Computed values

rhombohedral magnesium beryllium cadmium telluride (Mg2BeCd2Te5) in R3m, (11-20) facet, 6.8 Å thick layer; r2SCAN+rVV10 (remark: doubtful: it includes the strain energy of another functional's geometry); specific surface energy: 0.39 J/m^2
MoRuAl4 in Cmmm; RPBE; density of states within about 0.4 eV of the Fermi energy: 0.838 states/eV per atom
monoclinic ordered W0.5Mo0.5S2 in Cm, 2D slab, 1 monolayer; DFT-LDA; hole eff. mass (directional harmonic avg.): 0.500 m_0
zincblende Si0.5Ge0.5, (110) facet, hydrogen-terminated film, 15.9 Å thick; DFT-LDA (remark: doubtful: it includes the strain energy of another functional's geometry); surface energy referenced to the bulk and molecular H2: 0.078 J/m^2
ceria (CeO2), neutral copper in an interstitial position, periodic cell with 24 atoms; DFT-LDA (remark: doubtful: the moment doesn't fit the electron count, so bands are partly filled on this k-mesh); calculated largest E_g near the Fermi energy: 1.296 eV; calculated HOMO-LUMO gap: 0.000 eV; vs expt.: undoped CeO2 (Fm-3m): band gap 3.2 eV (bulk)
trigonal BAl3P2As2 in P3m1, neutral aluminum antisite on the arsenic site (next to 1 Al and 3 B), periodic cell with 32 atoms; DFT-LDA (remark: doubtful: the moment doesn't fit the electron count, so bands are partly filled on this k-mesh); net magnetic moment of the simulation cell (spin only): 1.556 Bohr magnetons; maximum local spin moment: 0.337 Bohr magnetons
Si5C in C2/m, Mg substituting for Si (site 1 of 5), 1 in 20; r2SCAN meta-GGA; density of states within about 0.4 eV of the Fermi energy: 0.123 states/eV per atom
TiRuO4 in Cmmm, In substituting for Ti, 1 in 4; DFT (PBE) (remark: doubtful); density of states within about 0.4 eV of the Fermi energy: 0.487 states/eV per atom; spin polarisation near the Fermi level: -6.61 %; net magnetic moment of the simulation cell (spin only): 0.336 Bohr magnetons; maximum local spin moment: 0.823 Bohr magnetons
AgCu3O2 in R-3m, (0001) surface, 6.1 Å film; PBEsol+U+D3; valence band maximum below the vacuum level: 5.73 eV
orthorhombic tantalum oxide (Ta2O5) in Pmmn, (010) facet, 19.5 Å thick layer; DFT (PBEsol); EA: 4.77 eV; vs expt.: Ta2O5 (phase not stated): electron affinity 3.3 eV
rhombohedral cobalt platinum silicide (CoPtSi4) in R-3m; DFT (PBE) (remark: without LO-TO splitting); ω_max(Γ): 364 1/cm
orthorhombic hafnium titanium nitride (HfTiN) in Cmmm; optB88-vdW; density of states within about 0.4 eV of the Fermi energy: 0.488 states/eV per atom
rhombohedral Ag3CuSO in R3m; MACE-MPA-0 (machine-learned potential); E_f: -0.20 eV atom⁻¹
tetragonal indium gallium phosphide (In2GaP3) in I-4m2, magnesium-for-gallium substitution, -1% biaxial strain in the (001) plane (indexed on the ordered cell), 1 in 5; PW91 (remark: doubtful: it includes the strain energy of another functional's geometry); substitutional energy: 0.47 eV
1T-HfS2 in P-3m1, sheet, 2 layers; r2SCAN+rVV10; EA: 5.14 eV
orthorhombic Cu5AuSn2 intermetallic in Amm2, lead-for-tin substitution (site 2 of 2), 25% Pb substitution; DFT (PBE); density of states within about 0.4 eV of the Fermi energy: 0.296 states/eV per atom